First-principles data

Crystal & Case & Functional & Remark & Highest optical phonon frequency at Γ [cm^-1] \\
\hline
TaSe2 & freestanding sheet & PET-OMat-S (machine-learned potential) & without LO-TO splitting & 255 \\